Computed values

crystal, functional, nearest surface W distance from adsorbate Zn [Å], nearest surface W distance from adsorbate N [Å], adsorbate Zn–N bond length [Å], adsorbate C–N bond length [Å]
Zn(N(CH3)2) adsorbed on W(110), rev-vdW-DF2, 2.66, 2.17, 2.14, 1.48